When the nitrogen-nitrogen pair (N_{O}–N_{O}) in θ-Al2O3 (charge -1, spin 1/2, on the O site with 3 Al at a mean 1.79 Å and the O site with 3 Al at a mean 1.79 Å, about C2h symmetry, nucleus: Al with 1 N at 1.85 Å and 5 O at 1.90 to 2.05 Å, 1.85 Å from the atom with the most spin, mean of 2 alike) is calculated with hybrid DFT (HSE06) (remark: this charge is never the stable one; the isotropic part lacks core polarization), the isotropic hyperfine parameter a for ²⁷Al is -20.1 MHz and the ²⁷Al dipolar hyperfine coupling b (A_∥ = a_iso + 2b) is -0.69 MHz.
We ran PBEsol on HSE06 geometries on substitutional iridium on the aluminum site (Ir_{Al}) in wurtzite AlN (charge -2, spin 1, about C3v symmetry, nucleus: Al with 4 N at 1.84 to 1.92 Å, 2.76 Å from the atom with the most spin, mean of 3 alike) (remark: the isotropic part lacks core polarization) and found that its isotropic hyperfine parameter a for ²⁷Al is 1.60 MHz and its ²⁷Al dipolar hyperfine coupling b (A_∥ = a_iso + 2b) is 0.66 MHz.
We ran DD-PBE0 on HSE06 geometries on the aluminum-gold pair (Al_{Si}–Au_{Si}) in c-Si (charge 0, spin 1, about C3v symmetry, nucleus: Al with 3 Si at 2.43 Å and 1 Au at 2.56 Å, part of the defect, 2.56 Å from the atom with the most spin) (remark: the ground state is unsure; the isotropic part lacks core polarization) and found that its isotropic hyperfine parameter a for ²⁷Al is -8.90 MHz and its ²⁷Al dipolar hyperfine coupling b (A_∥ = a_iso + 2b) is -0.42 MHz.